Computed values

| Compound | System | Functional | Remark | Result |
|---|---|---|---|---|
| a-InGaZnO (In:Ga:Zn = 3:1:2) | Ga atom (bonded to 4 O at 1.84 to 1.88 Å), defect-free, melt-quenched sample 6 | HSE06 on r2SCAN geometries | such values missed their lab check; a learned potential made the glass | C_Q (e²qQ/h) of ⁷¹Ga 21.0 MHz |
| gaseous Ni(SiH2Cl)Cl | - | PBE0-D3(BJ)//ωB97X-D3(BJ) | a species has a lower, rearranged form | singlet–triplet gap (ET − ES) 15.5 kJ/mol |
| SiI2* on Cu(111) | - | detailed balance with unit sticking on rev-vdW-DF2 | this method missed its lab check on binding energies; some starts fell apart, so it may be short-lived | desorption rate constant at 200 °C, log10(k/s⁻¹) -6.3; desorption rate constant at 300 °C, log10(k/s⁻¹) -2.3; desorption rate constant at 400 °C, log10(k/s⁻¹) 0.5 |
| oxygen vacancy in amorphous mixed Ga–Zn oxide, metal ratio Ga:Zn = 1:2 | 156-atom supercell, sample 2 | r²SCAN | a learned potential made the glass; not checked against measurements; the RPA puts such levels lower in energy; corrected for the glass's own relaxation | E_CBM − ε(+2/0), each charge state in its own ground-state site -0.34 eV |
| H-transfer step from adsorbed CH2CHCH2 to the Mo(321) surface, CH2CHCH2* → CH2CCH2* + H* | - | harmonic transition-state theory on r2SCAN+rVV10//rev-vdW-DF2 | the same calculation in rev-vdW-DF2 missed its lab check on barriers | log10 k_fwd (s⁻¹) at 200 °C 4.9; log10 k_fwd (s⁻¹) at 300 °C 6.2; log10 k_fwd (s⁻¹) at 400 °C 7.2; lg(k_rev/s⁻¹) at 300 °C, site-normalised, unit coverages 3.2 |
| α-quartz SiO2(0001) with 9.7 F per nm² | surface F atom (bonded to Si; level with the surface's top heavy atom; one of 7 alike) | HSE06 ΔSCF on r2SCAN+rVV10 geometries | its lab check passed, but had no case like this | F 1s binding energy (referenced to the vacuum level, calibrated to one measured line) 693.44 eV |
| a-InGaZnO4 model prepared by cooling at 270 K/ps | O atom (neighbours In at 2.05 Å (which has 5 O), In at 2.08 Å (5 O), Zn at 2.14 Å (5 O)), non-defective cell, melt-quench realization 4, spectrum broadened by 1 eV, photon energies calibrated using the experimental ZnO peak | r2SCAN with half a core hole | such values missed their lab check; a learned potential made the glass | O K-edge XANES onset energy at σ = 0.25 Mb 530.56 eV; centroid energy of the O K-edge absorption spectrum between 528 and 548 eV 538.07 eV; photon energy of the 1st of 3 absorption maxima at the oxygen K edge 532.8 eV; O K-edge photoabsorption peak location (no. 2 of 3) 536.0 eV; O K-edge absorption peak energy (3rd of 3 peaks) 539.2 eV |
| GeCl4 on NH-covered TiN(111) (θ = 1 ML NH, next-layer N sites) | adsorbed without dissociation, 1.08/nm² | r2SCAN+rVV10 | an idealized termination; at best metastable, as a reacted form is lower in r2SCAN+rVV10 | min. nonbonded d(Cl···H), Cl in adsorbate, H in surface 2.62 Å; largest change in Ge-Cl bond length on adsorption 0.108 Å |
| the gas-phase ion-pair formation e⁻ + GeMe3(acac) → GeMe3⁺ + acac⁻ + e⁻ | acac: acetylacetonato | PBE0-D3(BJ)//ωB97X-D3(BJ) | not checked against measurements | reaction threshold energy from thermochemistry at 0 K 6.79 eV |
| zinc blende gallium monoarsenide | gallium-site tin, charge +1, atom: As with 3 Ga at 2.47 Å and 1 Sn at 2.60 Å, 2.6 Å from the defect | r²SCAN | - | QTAIM atomic charge of As in the ground state -0.66 e; defect-induced change in the Bader charge on arsenic 0.01 e |
| N on O's site in a stack of amorphous HfO2 and amorphous SiO2 between TiN(001) electrodes with 1.7 more O per nm² | 10.5 Å from the electrode's outer plane at interface 1 (with the amorphous HfO2) and 1.7 Å from the boundary between the oxides, in the amorphous HfO2, at a site bonded to 3 Hf, 8.6×10¹³ per cm² | HSE06 | one site in one model; includes a wider rearrangement of the stack; not checked against measurements | defect formation energy, EF set by the metal electrode, μ from the total energies of the N2 and O2 molecules 2.41 eV |
| RhAl(110)/FE-HfO2(001) (Pca2_1)/RhAl(110) junction at zero bias (short circuit) | single-domain slab with 8 cation planes, RhAl in the CsCl structure strained to fit it, atomically abrupt interfaces, polarization measured from the cubic fluorite structure | TASK on r2SCAN+rVV10 geometries | the same calculation in r2SCAN+rVV10 missed its lab check; includes any change in the interface's bonding | Φn(P away from electrode) − Φn(P toward electrode) -0.43 eV |